Calculated properties

compound	space group	theory	result
La2Ir4GaSb3	P-4m2	r²SCAN	mean Bader atomic volume of lanthanum 21.4 Å3; mean Bader atomic volume of iridium 23.4 Å3; mean Bader atomic volume of gallium 14.2 Å3; mean Bader atomic volume of antimony 19.8 Å3
ZnGa₄	Fmmm, no. 69	r²SCAN	mean Bader atomic volume of zinc 16.1 Å3; mean Bader atomic volume of gallium 17.9 Å3
anti-rutile Ti₂N	-	r²SCAN	mean Bader atomic volume of titanium 12.5 Å3; mean Bader atomic volume of nitrogen 11.9 Å3
Ti₂Pt₄Zn₃	C2/m, no. 12	r²SCAN	mean Bader atomic volume of titanium 9.3 Å3; mean Bader atomic volume of platinum 19.7 Å3; mean Bader atomic volume of zinc 11.6 Å3
NdTeO₃Br	P4/nmm, no. 129	r2SCAN+rVV10	mean Bader atomic volume of neodymium 16.2 Å3; mean Bader atomic volume of tellurium 16.7 Å3; mean Bader atomic volume of bromine 31.6 Å3; mean Bader atomic volume of oxygen 11.7 Å3
CaZn₄Ge₃	P4/mmm, no. 123	r²SCAN	mean Bader atomic volume of calcium 14.6 Å3; mean Bader atomic volume of zinc 16.0 Å3; mean Bader atomic volume of germanium 23.4 Å3
VGaAsO	P4/nmm, no. 129	r²SCAN	mean Bader atomic volume of vanadium 11.5 Å3; mean Bader atomic volume of gallium 16.3 Å3; mean Bader atomic volume of arsenic 28.6 Å3; mean Bader atomic volume of oxygen 14.8 Å3
Pr₄Y₁₁S₂₂	C2/m, no. 12	r²SCAN	mean Bader atomic volume of praseodymium 19.7 Å3; mean Bader atomic volume of yttrium 14.6 Å3; mean Bader atomic volume of sulfur 29.7 Å3
ordered SnSe₀.₇₅S₀.₂₅	Pmn2₁, no. 31	r2SCAN+rVV10	mean Bader atomic volume of tin 24.3 Å3; mean Bader atomic volume of selenium 30.5 Å3; mean Bader atomic volume of sulfur 27.8 Å3
V₃Mn₂Fe	P4/mmm, no. 123	r²SCAN	mean Bader atomic volume of vanadium 11.5 Å3; mean Bader atomic volume of manganese 14.9 Å3; mean Bader atomic volume of iron 15.2 Å3
Na₆(SO₄)₂IF	Fm3̄m, no. 225	r²SCAN	mean Bader atomic volume of sodium 8.5 Å3; mean Bader atomic volume of sulfur 3.6 Å3; mean Bader atomic volume of iodine 51.9 Å3; mean Bader atomic volume of oxygen 18.1 Å3; mean Bader atomic volume of fluorine 13.2 Å3
HfTi₆In₅	Immm, no. 71	r²SCAN	mean Bader atomic volume of hafnium 20.3 Å3; mean Bader atomic volume of titanium 14.5 Å3; mean Bader atomic volume of indium 25.2 Å3
CaZn6Ge2	P4/mmm	r²SCAN	mean Bader atomic volume of calcium 14.1 Å3; mean Bader atomic volume of zinc 15.1 Å3; mean Bader atomic volume of germanium 24.0 Å3
Ta5VMo6	Immm	r²SCAN	mean Bader atomic volume of tantalum 15.4 Å3; mean Bader atomic volume of vanadium 11.3 Å3; mean Bader atomic volume of molybdenum 17.8 Å3
Sr₂Cu₄Zn₅	C2/m, no. 12	r²SCAN	mean Bader atomic volume of strontium 20.0 Å3; mean Bader atomic volume of copper 18.0 Å3; mean Bader atomic volume of zinc 19.4 Å3
YMg₂	Pnma, no. 62	r²SCAN	mean Bader atomic volume of yttrium 24.0 Å3; mean Bader atomic volume of magnesium 26.7 Å3
Tl₂CdCl₂F₂	I4/mmm, no. 139	r²SCAN	mean Bader atomic volume of thallium 28.8 Å3; mean Bader atomic volume of cadmium 14.3 Å3; mean Bader atomic volume of chlorine 30.7 Å3; mean Bader atomic volume of fluorine 14.1 Å3
BaAu3Sn4	P4/mmm	r²SCAN	mean Bader atomic volume of barium 27.4 Å3; mean Bader atomic volume of gold 27.2 Å3; mean Bader atomic volume of tin 24.3 Å3
Y₄Al₂P	C2/m, no. 12	r²SCAN	mean Bader atomic volume of yttrium 19.2 Å3; mean Bader atomic volume of aluminum 37.0 Å3; mean Bader atomic volume of phosphorus 31.4 Å3
NaVCl₂F₄	C2/m, no. 12	r²SCAN	mean Bader atomic volume of sodium 8.7 Å3; mean Bader atomic volume of vanadium 6.4 Å3; mean Bader atomic volume of chlorine 33.8 Å3; mean Bader atomic volume of fluorine 16.3 Å3
Ag₃Zn₃Al₂	C2/m, no. 12	r²SCAN	mean Bader atomic volume of silver 19.7 Å3; mean Bader atomic volume of zinc 15.1 Å3; mean Bader atomic volume of aluminum 11.6 Å3
Hf₂TiN₂	C2/m, no. 12	r²SCAN	mean Bader atomic volume of hafnium 14.1 Å3; mean Bader atomic volume of titanium 13.2 Å3; mean Bader atomic volume of nitrogen 11.9 Å3
Nb2WMn	P4/mmm	r²SCAN	mean Bader atomic volume of niobium 15.3 Å3; mean Bader atomic volume of tungsten 19.2 Å3; mean Bader atomic volume of manganese 15.1 Å3
KNaReH₉	Pnma, no. 62	r²SCAN	mean Bader atomic volume of potassium 20.8 Å3; mean Bader atomic volume of sodium 9.5 Å3; mean Bader atomic volume of rhenium 13.4 Å3; mean Bader atomic volume of hydrogen 8.9 Å3